Q: What does r2SCAN ΔSCF on r2SCAN+rVV10 geometries give for a C atom (in C6H18N3Zr; bonded to 2 H, N and C; one of 2 alike) of the adsorbed product of the step O-Zr(NEtMe)3* + NH3 → O-Zr(NH2)(NEtMe)2* + HNEtMe (earlier: Zr(NEtMe)4 binds at O-H and loses NEtMe as HNEtMe) on α-cristobalite SiO2(101) with 4.9 single silanols per nm² (coverage 0.61 per nm²) (remark: its lab check passed, but had no case like this; the product may have lower forms)?
A: The C 1s BE (vs. E_vac of the adsorbate-free surface, one-point calibration to experiment) is 290.69 eV.

Q: What does DD-r2SCAN give for the N_{O}–V_{O} center in monoclinic HfO2 [P2_1/c, No. 14] (on the O site with 4 Hf neighbours at a mean 2.20 Å and the O site with 3 Hf neighbours at a mean 2.08 Å, net spin 1 μB at charge +2 and 0 μB at charge +1, in a metastable form at charge +2) (remark: one charge is never the lowest (negative U))?
A: The (+2/+1) charge transition level above the VBM is 1.32 eV and the (+2/+1) charge transition level below the CBM is 5.26 eV.